Simulation summary

Compound, Symmetry, System, Functional, Remark, Result
hexagonal ZrO, -, "Zr-site Re (3-fold site), sublattice concentration 1/18", DFT-HSE06, -, average DOS within approximately ±0.4 eV of the Fermi level 0.182 states/eV per atom
CrCoAl5, P4/mmm, "neutral vacancy on the Co sublattice, 28-atom supercell", DFT-r2SCAN, -, average DOS within approximately ±0.4 eV of the Fermi level 0.352 states/eV per atom; spin polarization near EF 0.79 %; net spin magnetic moment per cell 13.23 Bohr magnetons; largest local spin magnetic moment μ_spin 3.238 Bohr magnetons
TiIrRhGa, I-4m2, "neutral Ga vacancy, 32-atom cell", DFT-r2SCAN, -, average DOS within approximately ±0.4 eV of the Fermi level 0.333 states/eV per atom
Rh2Sb, Pnma, "neutral Sb vacancy, 24-atom cell", DFT (LDA), -, average DOS within approximately ±0.4 eV of the Fermi level 0.881 states/eV per atom
Ca2IrRh3, R-3m, -, mBEEF, -, average DOS within approximately ±0.4 eV of the Fermi level 0.960 states/eV per atom
TiV2WSi8, P2, "neutral vacancy on the vanadium sublattice (10-fold site), 36-atom supercell", HISS+SOC, -, average DOS within approximately ±0.4 eV of the Fermi level 0.234 states/eV per atom
TaW4MoN6, P3m1, "neutral W vacancy (site 3 of 4), 48-atom cell", DFT-HSE06, -, average DOS within approximately ±0.4 eV of the Fermi level 0.458 states/eV per atom
Sr3Mg9Zn2, Immm, -, DFT-HSE06, -, average DOS within approximately ±0.4 eV of the Fermi level 0.483 states/eV per atom
L12 Ni3Ge, Pm-3m, "Ge-site Cd, sublattice concentration 1/8", DFT-r2SCAN, -, average DOS within approximately ±0.4 eV of the Fermi level 0.798 states/eV per atom
L12 TaCo3, -, -, DFT-r2SCAN, -, average DOS within approximately ±0.4 eV of the Fermi level 0.830 states/eV per atom
La2Cu3Al, P63/mmc, "neutral La-on-Al antisite, 36-atom cell", BEEF-vdW, -, average DOS within approximately ±0.4 eV of the Fermi level 0.670 states/eV per atom
Mg12RhIn3, P4/mmm, "In-site Pb (site 2 of 2), sublattice concentration 1/6", DFT (LDA), -, average DOS within approximately ±0.4 eV of the Fermi level 0.431 states/eV per atom
La10Ge3As3, P31m, -, DFT (LDA), -, average DOS within approximately ±0.4 eV of the Fermi level 0.955 states/eV per atom
Ga4Al4N5As3, Cm, -, HSE03, -, average DOS within approximately ±0.4 eV of the Fermi level 0.046 states/eV per atom
pyrite IrO2, -, -, v2-sregTM, "doubtful: the average over energy may be far from the value at the Fermi level itself, and can even change the other way", average DOS within approximately ±0.4 eV of the Fermi level 0.630 states/eV per atom
NiAs-type IrSn, -, -, LAK, -, average DOS within approximately ±0.4 eV of the Fermi level 0.393 states/eV per atom
Zr5C2N3, I4/mmm, -, DFT-r2SCAN, -, average DOS within approximately ±0.4 eV of the Fermi level 0.260 states/eV per atom
Sc3NiGa3Si2, P31m, "neutral antisite Ni on the Si sublattice, 27-atom supercell", TM, -, average DOS within approximately ±0.4 eV of the Fermi level 0.402 states/eV per atom
ordered Ta0.25Nb0.75Zn, I4mm, -, DFT-r2SCAN, -, "average DOS within approximately ±0.4 eV of the Fermi level 0.786 states/eV per atom; E_mix (ref. TaZn and NbZn, both P4/nmm) 0.664 meV per atom"
BaCoSi2, Pmmn, "Ba-site Y, sublattice concentration 1/8", DFT-HSE06, -, average DOS within approximately ±0.4 eV of the Fermi level 0.400 states/eV per atom
Fe5Co7, P3m1, -, DFT (LDA), -, average DOS within approximately ±0.4 eV of the Fermi level 1.666 states/eV per atom; spin polarization near EF -0.99 %; largest local spin magnetic moment μ_spin 1.690 Bohr magnetons
V2WSi2, P4/mbm, -, DFT-HSE06, -, average DOS within approximately ±0.4 eV of the Fermi level 0.488 states/eV per atom
La5Ge2Te, Fmmm, "neutral vacancy on the Ge sublattice (site 1 of 2), 32-atom supercell", DFT-HSE06, -, average DOS within approximately ±0.4 eV of the Fermi level 0.948 states/eV per atom
NiAs-type AlAs, P63/mmc, "Sn substituting for Al, 1 in 18", optB86b-vdW, -, average DOS within approximately ±0.4 eV of the Fermi level 0.214 states/eV per atom